Relaxed structures from a DFT study of the reaction O-H* + O-Zr(C5H5)(NMe2)2* → (O)2Zr(C5H5)(NMe2)* + HNMe2 (later ligand exchange; following O-H* + ZrCp(NMe2)3 → O-Zr(C5H5)(NMe2)2* + HNMe2; the grafted Zr is bonded to two O and one OH of the surface) on hydroxylated monoclinic ZrO2(001), with 7.5 bridging OH per nm²

They can include metastable forms, forms that only their symmetry keeps from distorting, and reference structures, such as a clean host or a free molecule. Many lattices were held, and may come from another functional. Learned potentials proposed many of the starting structures, and made any amorphous part.

A slab (9 C, 32 H, 2 N, 72 O and 33 Zr atoms), relaxed in r2SCAN+rVV10 with the first 36 atoms held:
148
Lattice="10.2553 0 0 0 10.4642 0 0 0 27.5" pbc="T T F"
H 3.344 1.965 6.001
H 8.471 1.965 6.001
H 3.344 7.197 6
H 8.47 7.197 6.002
O 3.894 1.322 6.456
O 9.021 1.323 6.457
O 3.893 6.554 6.456
O 9.021 6.554 6.457
H 0.603 0.282 6.557
H 5.73 0.278 6.562
H 0.602 5.511 6.561
H 5.73 5.51 6.561
O 4.349 3.903 6.783
O 9.478 3.904 6.783
O 4.349 9.136 6.783
O 9.477 9.136 6.783
O 1.222 0.825 7.076
O 6.349 0.824 7.077
O 1.222 6.057 7.077
O 6.349 6.056 7.077
Zr 3.026 5.014 7.702
Zr 8.153 5.014 7.702
Zr 3.026 10.246 7.702
Zr 8.154 10.246 7.702
Zr 5.121 2.435 7.93
Zr 10.249 2.435 7.93
Zr 5.122 7.667 7.93
Zr 10.249 7.667 7.93
O 1.74 3.493 8.247
O 6.868 3.492 8.246
O 1.74 8.725 8.247
O 6.868 8.724 8.246
O 3.649 1.244 9.036
O 8.777 1.244 9.037
O 3.649 6.476 9.036
O 8.777 6.476 9.037
O 4.073 3.926 9.343
O 9.195 3.925 9.347
O 4.07 9.157 9.334
O 9.199 9.155 9.334
O 0.866 1.636 9.835
O 5.987 1.645 9.843
O 0.862 6.865 9.841
O 5.989 6.873 9.852
Zr 2.502 2.796 10.238
Zr 2.499 8.027 10.234
Zr 7.633 8.031 10.239
Zr 7.618 2.809 10.25
Zr 4.758 0.223 10.669
Zr 9.887 0.227 10.671
Zr 4.779 5.449 10.69
Zr 9.887 5.455 10.68
O 1.311 4.276 11.001
O 6.452 4.287 11.019
O 1.307 9.507 10.993
O 6.442 9.515 10.988
O 3.19 1.334 11.618
O 8.314 1.341 11.628
O 3.195 6.568 11.63
O 8.317 6.564 11.636
O 3.663 3.874 11.93
O 3.655 9.113 11.908
O 8.788 9.099 11.912
O 8.791 3.892 11.951
O 0.402 0.939 12.549
O 5.533 0.927 12.558
O 5.525 6.146 12.6
O 0.412 6.163 12.563
Zr 2.094 4.991 12.867
Zr 7.254 5.01 12.944
Zr 2.079 10.224 12.868
Zr 7.225 10.222 12.863
Zr 4.364 2.416 13.311
Zr 9.464 2.432 13.319
Zr 9.45 7.63 13.321
Zr 4.343 7.67 13.292
O 0.885 3.562 13.701
O 6.034 3.552 13.702
O 0.865 8.774 13.706
O 5.993 8.791 13.681
O 2.792 1.28 14.192
O 7.886 1.305 14.213
O 2.762 6.534 14.222
O 7.885 6.565 14.234
O 3.224 3.976 14.516
O 3.199 9.202 14.484
O 8.337 9.217 14.471
O 8.39 4.012 14.601
O 10.227 1.698 15.251
O 5.077 1.771 15.333
O 5.022 7.028 15.343
O 10.195 6.98 15.361
Zr 1.671 2.78 15.591
Zr 6.868 2.802 15.614
Zr 1.7 7.995 15.579
Zr 6.858 7.975 15.59
Zr 3.814 0.212 15.828
Zr 8.921 0.207 15.824
Zr 3.831 5.451 15.802
Zr 9.067 5.428 16.165
O 5.624 4.458 16.401
O 5.616 9.639 16.427
O 0.524 9.669 16.394
O 0.584 4.24 16.573
O 2.483 1.3 16.763
O 7.587 1.287 16.77
H 6.271 5.119 16.757
O 2.344 6.387 16.781
O 7.461 6.472 16.779
H 1.149 10.29 16.822
H 6.248 10.232 16.879
O 8.073 9.097 17.011
O 3.039 3.847 17.128
O 2.952 9.046 17.053
O 8.024 3.814 17.162
H 3.617 8.46 17.428
H 3.654 3.196 17.485
H 8.653 8.486 17.475
H 0.101 2.172 17.597
H 8.5 3.112 17.617
H 0.263 8.003 18.07
Zr 1.573 4.912 18.398
N 9.844 6.004 18.452
H 4.48 6.629 18.461
C 0.126 2.055 18.68
C 9.935 7.423 18.79
H 0.707 1.145 18.905
H 8.927 7.854 18.893
H 9.347 1.861 19.019
C 3.802 6.198 19.192
N 0.683 3.227 19.331
H 8.748 4.4 19.333
H 7.903 5.957 19.298
C 8.88 5.471 19.435
H 4.677 4.179 19.499
H 2.339 7.832 19.534
C 3.918 4.91 19.747
C 2.681 6.833 19.765
H 0.134 7.58 19.78
H 9.217 5.679 20.463
C 2.882 4.748 20.685
C 2.108 5.932 20.698
C 0.426 3.041 20.754
H 9.624 2.778 20.915
H 1.022 2.215 21.176
H 0.617 3.939 21.336
H 2.727 3.868 21.287
H 1.255 6.136 21.332

A slab (9 C, 32 H, 2 N, 72 O and 33 Zr atoms), relaxed in r2SCAN+rVV10 with the first 36 atoms held:
148
Lattice="10.2553 0 0 0 10.4642 0 0 0 27.5" pbc="T T F"
H 3.344 1.965 6.001
H 8.471 1.965 6.001
H 3.344 7.197 6
H 8.47 7.197 6.002
O 3.894 1.322 6.456
O 9.021 1.323 6.457
O 3.893 6.554 6.456
O 9.021 6.554 6.457
H 0.603 0.282 6.557
H 5.73 0.278 6.562
H 0.602 5.511 6.561
H 5.73 5.51 6.561
O 4.349 3.903 6.783
O 9.478 3.904 6.783
O 4.349 9.136 6.783
O 9.477 9.136 6.783
O 1.222 0.825 7.076
O 6.349 0.824 7.077
O 1.222 6.057 7.077
O 6.349 6.056 7.077
Zr 3.026 5.014 7.702
Zr 8.153 5.014 7.702
Zr 3.026 10.246 7.702
Zr 8.154 10.246 7.702
Zr 5.121 2.435 7.93
Zr 10.249 2.435 7.93
Zr 5.122 7.667 7.93
Zr 10.249 7.667 7.93
O 1.74 3.493 8.247
O 6.868 3.492 8.246
O 1.74 8.725 8.247
O 6.868 8.724 8.246
O 3.649 1.244 9.036
O 8.777 1.244 9.037
O 3.649 6.476 9.036
O 8.777 6.476 9.037
O 4.073 3.927 9.341
O 9.195 3.925 9.347
O 4.07 9.157 9.334
O 9.2 9.156 9.335
O 0.866 1.635 9.836
O 5.985 1.649 9.845
O 0.862 6.865 9.842
O 5.986 6.879 9.855
Zr 2.502 2.797 10.237
Zr 2.5 8.026 10.233
Zr 7.632 8.032 10.24
Zr 7.619 2.81 10.25
Zr 4.761 0.223 10.669
Zr 9.887 0.227 10.67
Zr 4.778 5.45 10.687
Zr 9.886 5.456 10.68
O 1.31 4.276 10.999
O 6.459 4.298 11.009
O 1.306 9.506 10.994
O 6.448 9.521 10.984
O 3.191 1.336 11.619
O 8.316 1.342 11.629
O 3.196 6.571 11.629
O 8.317 6.565 11.637
O 3.663 3.875 11.92
O 3.657 9.116 11.908
O 8.79 9.099 11.916
O 8.793 3.891 11.953
O 0.401 0.936 12.551
O 5.533 0.921 12.559
O 5.522 6.141 12.603
O 0.41 6.162 12.566
Zr 2.091 4.99 12.865
Zr 7.254 5.013 12.939
Zr 2.077 10.22 12.868
Zr 7.231 10.226 12.865
Zr 4.357 2.414 13.301
Zr 9.471 2.432 13.32
Zr 9.451 7.631 13.324
Zr 4.349 7.674 13.29
O 6.043 3.535 13.672
O 0.888 3.557 13.699
O 0.868 8.769 13.71
O 6.004 8.789 13.671
O 2.786 1.276 14.192
O 7.893 1.307 14.218
O 2.761 6.534 14.219
O 7.886 6.566 14.235
O 3.224 3.974 14.501
O 3.2 9.199 14.483
O 8.346 9.226 14.485
O 8.39 4.013 14.601
O 10.232 1.7 15.265
O 5.068 1.777 15.319
O 5.025 7.048 15.34
O 10.201 6.971 15.37
Zr 1.679 2.777 15.6
Zr 6.86 2.792 15.589
Zr 1.706 7.989 15.584
Zr 6.864 7.988 15.595
Zr 3.814 0.212 15.821
Zr 8.92 0.223 15.846
Zr 3.836 5.46 15.781
Zr 9.065 5.418 16.148
O 5.632 4.479 16.342
O 0.525 9.647 16.4
O 5.618 9.655 16.416
O 0.598 4.259 16.539
H 6.285 5.13 16.702
O 2.493 1.303 16.768
O 7.552 1.286 16.773
O 2.37 6.395 16.799
O 7.481 6.5 16.784
H 1.151 10.266 16.827
H 6.251 10.261 16.853
O 8.065 9.124 17.03
O 7.981 3.827 17.118
O 3.099 3.88 17.106
O 2.966 9.048 17.055
H 3.65 8.457 17.387
H 3.67 3.188 17.457
H 8.633 8.506 17.497
H 9.785 2.601 17.728
H 8.128 3.263 17.879
H 0.044 7.908 18.011
H 0.313 1.113 18.285
Zr 1.575 4.856 18.383
N 9.821 5.879 18.45
C 10.246 2.125 18.59
H 4.503 6.239 18.663
C 9.769 7.305 18.756
H 8.718 7.622 18.832
N 1.112 2.9 19.087
H 7.897 5.494 19.262
C 3.699 5.991 19.347
H 2.413 7.808 19.302
H 2.14 1.096 19.416
H 9.477 1.967 19.369
H 9.059 4.159 19.459
C 8.95 5.242 19.454
C 2.619 6.826 19.707
H 10.211 7.548 19.731
C 1.854 2.008 19.965
H 4.258 3.94 19.991
C 3.573 4.775 20.056
H 2.766 2.453 20.351
H 9.201 5.592 20.466
C 1.834 6.125 20.648
H 1.242 1.687 20.826
C 2.421 4.864 20.867
H 0.943 6.489 21.137
H 2.037 4.104 21.528

A slab (9 C, 32 H, 2 N, 72 O and 33 Zr atoms), relaxed in r2SCAN+rVV10 with the first 36 atoms held:
148
Lattice="10.2553 0 0 0 10.4642 0 0 0 27.5" pbc="T T F"
H 3.344 1.965 6.001
H 8.471 1.965 6.001
H 3.344 7.197 6
H 8.47 7.197 6.002
O 3.894 1.322 6.456
O 9.021 1.323 6.457
O 3.893 6.554 6.456
O 9.021 6.554 6.457
H 0.603 0.282 6.557
H 5.73 0.278 6.562
H 0.602 5.511 6.561
H 5.73 5.51 6.561
O 4.349 3.903 6.783
O 9.478 3.904 6.783
O 4.349 9.136 6.783
O 9.477 9.136 6.783
O 1.222 0.825 7.076
O 6.349 0.824 7.077
O 1.222 6.057 7.077
O 6.349 6.056 7.077
Zr 3.026 5.014 7.702
Zr 8.153 5.014 7.702
Zr 3.026 10.246 7.702
Zr 8.154 10.246 7.702
Zr 5.121 2.435 7.93
Zr 10.249 2.435 7.93
Zr 5.122 7.667 7.93
Zr 10.249 7.667 7.93
O 1.74 3.493 8.247
O 6.868 3.492 8.246
O 1.74 8.725 8.247
O 6.868 8.724 8.246
O 3.649 1.244 9.036
O 8.777 1.244 9.037
O 3.649 6.476 9.036
O 8.777 6.476 9.037
O 4.072 3.926 9.334
O 9.199 3.926 9.334
O 4.066 9.158 9.346
O 9.202 9.157 9.336
O 0.864 1.643 9.846
O 5.984 1.641 9.849
O 0.856 6.88 9.844
O 5.989 6.874 9.843
Zr 2.504 2.802 10.24
Zr 7.628 2.797 10.234
Zr 2.493 8.039 10.247
Zr 7.63 8.032 10.236
Zr 4.755 0.222 10.682
Zr 9.905 0.218 10.678
Zr 4.762 5.457 10.673
Zr 9.885 5.457 10.672
O 1.324 4.299 10.974
O 6.442 4.289 10.984
O 1.328 9.52 11.011
O 6.44 9.515 10.986
O 8.325 1.334 11.621
O 3.185 6.572 11.631
O 8.311 6.568 11.63
O 3.183 1.335 11.651
O 3.665 3.866 11.912
O 8.782 3.881 11.907
O 8.793 9.107 11.913
O 3.661 9.114 11.951
O 0.413 0.924 12.569
O 5.526 0.917 12.569
O 0.405 6.166 12.557
O 5.515 6.154 12.573
Zr 2.111 5.015 12.848
Zr 7.209 4.988 12.868
Zr 2.118 10.238 12.923
Zr 7.217 10.214 12.865
Zr 4.343 2.405 13.325
Zr 9.464 2.415 13.285
Zr 4.34 7.659 13.341
Zr 9.477 7.655 13.31
O 0.876 3.572 13.642
O 6.009 3.526 13.67
O 0.896 8.785 13.689
O 6.006 8.771 13.682
O 7.885 1.286 14.193
O 2.752 6.537 14.237
O 7.883 6.522 14.217
O 2.771 1.318 14.288
O 3.222 4.004 14.471
O 8.341 3.977 14.494
O 8.335 9.197 14.483
O 3.241 9.257 14.578
O 10.204 1.776 15.259
O 5.056 6.981 15.339
O 10.182 7.021 15.324
O 5.082 1.75 15.365
Zr 1.686 2.843 15.517
Zr 6.86 2.781 15.597
Zr 1.719 8.023 15.607
Zr 6.833 8.004 15.598
Zr 8.952 0.213 15.809
Zr 8.902 5.47 15.848
Zr 3.778 5.422 15.88
Zr 3.827 0.262 16.046
O 5.64 4.424 16.357
O 0.473 4.473 16.371
O 5.623 9.598 16.422
O 0.505 9.686 16.406
O 2.293 1.35 16.839
O 7.726 1.382 16.751
H 1.12 5.1 16.765
O 2.412 6.521 16.793
O 7.59 6.58 16.802
H 1.116 10.317 16.838
H 6.23 4.98 16.899
O 2.904 3.815 17.024
H 6.209 10.058 17.045
O 8.048 3.937 17.096
O 2.889 9.09 17.118
O 8.061 9.16 17.072
H 8.59 8.503 17.535
H 8.566 3.276 17.566
H 3.422 8.432 17.575
H 10.036 1.991 17.979
H 5.966 2.309 18.326
H 4.088 5.67 18.409
H 6.507 0.641 18.573
N 4.383 0.905 18.552
Zr 2.899 2.56 18.609
C 5.741 1.378 18.849
C 0.353 2.092 18.893
H 5.708 5.272 19.068
H 4.877 9.384 19.138
H 0.32 4.292 19.257
C 4.624 5.253 19.27
H 3.164 9.812 19.331
H 0.973 10.461 19.301
C 4.179 10.194 19.408
C 0.989 1.041 19.585
C 0.641 3.305 19.561
N 4.132 3.937 19.593
H 5.869 1.565 19.924
H 4.439 5.96 20.097
H 4.384 10.441 20.462
C 1.66 1.599 20.699
C 1.442 2.995 20.687
C 4.566 3.579 20.928
H 5.664 3.592 21.017
H 4.238 2.57 21.204
H 2.237 1.049 21.431
H 1.831 3.709 21.398
H 4.171 4.276 21.689

A slab (9 C, 32 H, 2 N, 72 O and 33 Zr atoms), relaxed in r2SCAN+rVV10 with the first 36 atoms held:
148
Lattice="10.2553 0 0 0 10.4642 0 0 0 27.5" pbc="T T F"
H 3.344 1.965 6.001
H 8.471 1.965 6.001
H 3.344 7.197 6
H 8.47 7.197 6.002
O 3.894 1.322 6.456
O 9.021 1.323 6.457
O 3.894 6.554 6.456
O 9.021 6.554 6.456
H 0.603 0.282 6.557
H 5.73 0.278 6.562
H 0.602 5.511 6.561
H 5.73 5.51 6.561
O 4.349 3.903 6.783
O 9.478 3.904 6.783
O 4.349 9.136 6.783
O 9.477 9.136 6.783
O 1.222 0.825 7.076
O 6.349 0.824 7.078
O 1.222 6.057 7.077
O 6.349 6.056 7.077
Zr 3.026 5.014 7.702
Zr 8.153 5.014 7.702
Zr 3.026 10.246 7.702
Zr 8.154 10.246 7.702
Zr 5.121 2.435 7.93
Zr 10.249 2.435 7.93
Zr 5.122 7.667 7.93
Zr 10.249 7.667 7.93
O 1.74 3.493 8.247
O 6.868 3.492 8.246
O 1.74 8.725 8.247
O 6.868 8.724 8.246
O 3.649 1.244 9.036
O 8.777 1.244 9.037
O 3.649 6.476 9.036
O 8.777 6.476 9.036
O 4.071 3.928 9.345
O 9.199 3.924 9.345
O 4.07 9.157 9.329
O 9.2 9.156 9.33
O 0.862 1.638 9.834
O 0.865 6.863 9.841
O 5.983 1.653 9.853
O 5.981 6.883 9.861
Zr 2.497 2.8 10.24
Zr 7.621 2.812 10.248
Zr 2.503 8.026 10.232
Zr 7.633 8.03 10.235
Zr 4.757 0.222 10.667
Zr 9.881 0.227 10.667
Zr 4.776 5.449 10.691
Zr 9.901 5.449 10.682
O 1.322 4.274 11.017
O 6.463 4.307 10.998
O 1.308 9.512 10.98
O 6.441 9.52 10.98
O 3.186 1.337 11.616
O 8.306 1.338 11.631
O 3.19 6.564 11.643
O 8.323 6.56 11.629
O 3.671 3.877 11.937
O 8.796 3.882 11.942
O 3.656 9.099 11.893
O 8.779 9.104 11.902
O 0.405 0.946 12.539
O 5.504 0.897 12.578
O 5.514 6.121 12.618
O 0.419 6.157 12.566
Zr 2.091 10.235 12.842
Zr 2.116 4.998 12.902
Zr 7.252 4.999 12.93
Zr 7.207 10.216 12.862
Zr 4.368 2.439 13.319
Zr 9.456 2.419 13.311
Zr 9.441 7.625 13.293
Zr 4.329 7.655 13.3
O 6.095 3.471 13.64
O 0.884 3.555 13.705
O 0.853 8.792 13.678
O 5.993 8.759 13.675
O 2.788 1.294 14.191
O 7.889 1.283 14.217
O 7.876 6.551 14.217
O 2.762 6.55 14.26
O 3.197 9.222 14.439
O 3.242 4.01 14.539
O 8.324 9.202 14.467
O 8.409 4.003 14.587
O 10.21 1.672 15.258
O 5.081 1.778 15.349
O 10.167 6.99 15.289
O 4.993 7.066 15.399
Zr 1.673 8.011 15.521
Zr 1.661 2.749 15.554
Zr 6.893 2.765 15.594
Zr 6.851 7.961 15.582
Zr 3.818 0.203 15.801
Zr 8.935 0.161 15.832
Zr 3.853 5.48 15.956
Zr 9.07 5.435 16.097
O 5.691 4.454 16.218
O 0.539 9.666 16.397
O 5.653 9.657 16.407
O 0.523 4.177 16.602
H 6.316 5.121 16.612
O 2.432 1.218 16.749
O 7.448 6.41 16.73
H 1.184 10.326 16.745
O 7.614 1.247 16.786
O 2.159 6.383 16.76
H 6.279 10.278 16.835
O 2.959 3.717 17.033
O 3.008 9.008 16.974
O 8.13 8.998 17.032
O 8.046 3.801 17.165
H 3.747 8.441 17.223
H 8.731 8.333 17.389
H 3.512 3.052 17.455
H 8.607 3.096 17.506
Zr 1.615 4.979 18.248
H 1.092 7.905 18.196
N 3.928 5.639 18.396
N 9.966 6.257 18.359
H 5.032 3.821 18.56
H 0.981 1.831 18.764
H 5.975 5.277 18.802
C 0.296 7.524 18.832
H 4.939 7.489 18.778
H 3.162 7.577 18.808
H 9.801 8.325 18.924
C 4.99 4.824 18.987
H 8.272 5.131 18.986
C 4.017 6.944 19.051
H 8.075 6.872 19.084
C 8.794 6.055 19.228
C 1.162 2.685 19.404
H 3.375 2.621 19.626
H 9.395 3.538 19.748
C 2.436 3.112 19.839
C 0.207 3.586 19.907
H 0.709 7.416 19.856
H 4.881 4.728 20.079
H 4.043 6.839 20.149
H 9.063 6.047 20.294
C 2.269 4.273 20.625
C 0.892 4.573 20.661
H 3.052 4.838 21.111
H 0.444 5.397 21.197

A slab (9 C, 32 H, 2 N, 72 O and 33 Zr atoms), relaxed in r2SCAN+rVV10 with the first 36 atoms held:
148
Lattice="10.2553 0 0 0 10.4642 0 0 0 27.5" pbc="T T F"
H 3.344 1.965 6.001
H 8.471 1.965 6.001
H 3.344 7.197 6
H 8.47 7.197 6.002
O 3.894 1.322 6.456
O 9.021 1.323 6.457
O 3.894 6.554 6.456
O 9.021 6.554 6.456
H 0.603 0.282 6.557
H 5.73 0.278 6.562
H 0.602 5.511 6.561
H 5.73 5.51 6.561
O 4.349 3.903 6.783
O 9.478 3.904 6.783
O 4.349 9.136 6.783
O 9.477 9.136 6.783
O 1.222 0.825 7.076
O 6.349 0.824 7.078
O 1.222 6.057 7.077
O 6.349 6.056 7.077
Zr 3.026 5.014 7.702
Zr 8.153 5.014 7.702
Zr 3.026 10.246 7.702
Zr 8.154 10.246 7.702
Zr 5.121 2.435 7.93
Zr 10.249 2.435 7.93
Zr 5.122 7.667 7.93
Zr 10.249 7.667 7.93
O 1.74 3.493 8.247
O 6.868 3.492 8.246
O 1.74 8.725 8.247
O 6.868 8.724 8.246
O 3.649 1.244 9.036
O 8.777 1.244 9.037
O 3.649 6.476 9.036
O 8.777 6.476 9.036
O 4.071 3.929 9.334
O 9.201 3.924 9.338
O 4.069 9.156 9.335
O 9.2 9.158 9.335
O 0.862 1.636 9.838
O 0.866 6.864 9.839
O 5.981 1.653 9.859
O 5.98 6.887 9.86
Zr 2.498 2.801 10.235
Zr 7.627 2.806 10.243
Zr 2.499 8.03 10.238
Zr 7.633 8.028 10.238
Zr 4.762 0.216 10.673
Zr 9.883 0.226 10.674
Zr 4.765 5.452 10.679
Zr 9.896 5.452 10.682
O 1.313 4.271 11.013
O 6.462 4.315 10.973
O 1.311 9.515 10.992
O 6.45 9.52 10.98
O 3.187 1.335 11.624
O 8.312 1.336 11.63
O 3.187 6.566 11.638
O 8.314 6.562 11.635
O 3.666 3.872 11.901
O 8.794 3.88 11.926
O 3.658 9.096 11.913
O 8.785 9.104 11.918
O 5.501 0.871 12.584
O 0.415 0.955 12.552
O 5.499 6.116 12.614
O 0.419 6.174 12.555
Zr 2.125 5.017 12.883
Zr 7.22 4.986 12.889
Zr 2.098 10.236 12.857
Zr 7.21 10.206 12.871
Zr 4.346 2.428 13.297
Zr 9.472 2.425 13.31
Zr 9.45 7.627 13.311
Zr 4.333 7.654 13.332
O 6.079 3.443 13.596
O 0.858 3.621 13.731
O 6.023 8.738 13.676
O 0.851 8.805 13.685
O 2.753 1.318 14.216
O 7.899 1.275 14.211
O 7.877 6.516 14.231
O 2.761 6.543 14.26
O 3.276 3.996 14.466
O 8.359 3.973 14.523
O 3.198 9.242 14.47
O 8.342 9.189 14.509
O 5.066 1.771 15.334
O 10.179 1.763 15.3
O 10.178 6.981 15.299
O 5.005 7.091 15.414
Zr 6.861 2.741 15.574
Zr 1.69 2.843 15.57
Zr 6.843 7.971 15.616
Zr 1.664 8.053 15.553
Zr 3.773 0.247 15.841
Zr 8.952 0.194 15.825
Zr 3.85 5.416 15.946
Zr 8.962 5.392 15.918
O 5.731 4.487 16.143
O 0.553 9.713 16.407
O 5.624 9.684 16.415
O 0.388 4.352 16.634
H 6.323 5.127 16.614
H 1.191 10.403 16.727
H 6.269 10.363 16.711
O 2.362 1.262 16.777
O 7.597 1.25 16.787
O 7.507 6.442 16.777
O 2.248 6.509 16.771
O 2.828 3.869 16.934
O 8.145 9.041 17.021
O 3.007 9.068 17.026
O 7.987 3.822 17.114
H 3.747 8.464 17.173
H 8.573 3.157 17.489
H 7.854 9.137 17.931
H 10.189 2.15 18.048
H 9.645 7.475 17.978
Zr 1.68 5.075 18.139
H 2.183 2.319 18.437
N 3.992 5.505 18.391
H 4.546 3.472 18.536
H 5.484 7.002 18.654
H 3.795 7.585 18.715
H 5.889 4.604 18.756
C 10.146 6.905 18.755
C 4.819 4.442 18.96
C 4.455 6.759 18.976
C 0.298 2.101 19.077
H 8.775 5.176 19.065
H 1.703 8.125 19.136
N 1.604 2.774 19.156
C 9.683 5.699 19.336
H 0.374 1.044 19.366
C 1.097 7.267 19.394
H 9.829 2.595 19.729
H 4.714 4.401 20.058
H 4.48 6.71 20.078
C 0.354 5.319 20.333
C 1.392 6.286 20.367
C 2.232 2.503 20.457
H 3.201 2.997 20.515
H 2.375 1.425 20.605
H 0.265 4.461 20.982
H 2.25 6.279 21.028
H 1.6 2.875 21.265

A slab (7 C, 25 H, 1 N, 72 O and 33 Zr atoms), relaxed in r2SCAN+rVV10 with the first 36 atoms held:
138
Lattice="10.2553 0 0 0 10.4642 0 0 0 27.5" pbc="T T F"
H 3.344 1.965 6.001
H 8.471 1.965 6.001
H 3.344 7.197 6
H 8.47 7.197 6.002
O 3.894 1.322 6.456
O 9.021 1.323 6.457
O 3.894 6.554 6.456
O 9.021 6.554 6.456
H 0.603 0.282 6.557
H 5.73 0.278 6.562
H 0.602 5.511 6.561
H 5.73 5.51 6.561
O 4.349 3.903 6.783
O 9.478 3.904 6.783
O 4.349 9.136 6.783
O 9.477 9.136 6.783
O 1.222 0.825 7.076
O 6.349 0.824 7.078
O 1.222 6.057 7.077
O 6.349 6.056 7.077
Zr 3.026 5.014 7.702
Zr 8.153 5.014 7.702
Zr 3.026 10.246 7.702
Zr 8.154 10.246 7.702
Zr 5.121 2.435 7.93
Zr 10.249 2.435 7.93
Zr 5.122 7.667 7.93
Zr 10.249 7.667 7.93
O 1.74 3.493 8.247
O 6.868 3.492 8.246
O 1.74 8.725 8.247
O 6.868 8.724 8.246
O 3.649 1.244 9.036
O 8.777 1.244 9.037
O 3.649 6.476 9.036
O 8.777 6.476 9.036
O 4.075 3.929 9.332
O 9.195 3.925 9.345
O 4.068 9.154 9.334
O 9.201 9.156 9.333
O 0.868 1.631 9.831
O 0.863 6.862 9.841
O 5.982 1.653 9.851
O 5.984 6.883 9.86
Zr 2.503 2.798 10.23
Zr 2.498 8.026 10.236
Zr 7.634 8.03 10.239
Zr 7.622 2.808 10.25
Zr 4.763 0.215 10.666
Zr 9.886 0.229 10.671
Zr 4.777 5.447 10.688
Zr 9.879 5.456 10.682
O 1.299 4.27 11.001
O 6.464 4.306 10.999
O 1.303 9.502 11.001
O 6.456 9.523 10.972
O 3.189 1.329 11.616
O 8.314 1.337 11.628
O 3.19 6.567 11.641
O 8.308 6.565 11.648
O 3.659 3.866 11.886
O 8.795 3.89 11.947
O 3.653 9.107 11.91
O 8.796 9.094 11.914
O 0.411 0.953 12.544
O 5.523 0.894 12.559
O 5.508 6.122 12.62
O 0.412 6.181 12.557
Zr 2.091 4.995 12.851
Zr 7.252 5.002 12.934
Zr 2.085 10.237 12.86
Zr 7.229 10.22 12.858
Zr 4.359 2.412 13.28
Zr 9.474 2.435 13.336
Zr 9.449 7.631 13.33
Zr 4.333 7.659 13.312
O 6.056 3.501 13.637
O 0.872 3.597 13.727
O 0.851 8.801 13.729
O 6.003 8.762 13.652
O 2.778 1.299 14.195
O 7.885 1.297 14.209
O 2.724 6.525 14.265
O 7.907 6.546 14.266
O 3.259 3.974 14.419
O 3.195 9.227 14.481
O 8.328 9.212 14.472
O 8.372 4.002 14.58
O 10.217 1.705 15.265
O 5.058 1.786 15.317
O 4.991 7.065 15.344
O 10.235 6.959 15.386
Zr 1.704 2.801 15.602
Zr 6.853 2.781 15.586
Zr 6.815 7.998 15.586
Zr 1.695 8.06 15.573
Zr 3.785 0.25 15.841
Zr 8.927 0.208 15.824
Zr 3.841 5.379 15.772
Zr 8.986 5.444 16.115
O 5.668 4.516 16.256
O 0.519 9.679 16.425
O 5.609 9.679 16.396
O 0.434 4.175 16.61
H 6.294 5.206 16.616
O 2.384 1.267 16.764
O 7.602 1.294 16.771
O 7.403 6.482 16.788
H 1.148 10.343 16.795
H 6.248 10.272 16.839
O 2.92 3.949 16.941
O 2.44 6.52 16.91
O 2.971 9.082 17.047
O 8.051 9.097 17.003
O 7.952 3.823 17.138
H 3.629 8.453 17.363
H 8.488 3.114 17.509
H 8.538 8.501 17.577
Zr 1.628 5.077 18.063
H 10.252 8.014 18.069
N 9.828 5.951 18.355
C 9.788 7.339 18.796
H 8.746 7.65 18.985
H 4.703 5.19 19.054
H 9.243 4.102 19.245
H 7.978 5.332 19.204
C 9.056 5.175 19.339
H 3.398 2.901 19.498
C 3.748 5.099 19.558
C 3.066 3.883 19.804
H 0.056 7.495 19.752
H 3.192 7.212 20.004
C 2.955 6.156 20.055
C 1.844 4.191 20.443
H 9.321 5.467 20.364
C 1.777 5.6 20.597
H 1.098 3.479 20.773
H 0.98 6.146 21.078
